Simulation summary

| Formula | Space group | Case | Theory | Remark | Eigenvalue of A(²⁹Si) closest to zero [MHz] | Median-magnitude eigenvalue of A(²⁹Si) [MHz] | Largest-magnitude principal component of A(²⁹Si) [MHz] |
|---|---|---|---|---|---|---|---|
| diamond cubic Si | Fd-3m | vacancy of Si next to interstitial H, charge 0, spin 1/2, about Cs symmetry, nucleus: Si with 3 Si at 2.35 to 2.49 Å, 3.72 Å from the atom with the most spin, mean of 2 alike | HSE06 | the isotropic part lacks core polarization | -24.3 | -25.8 | -30.5 |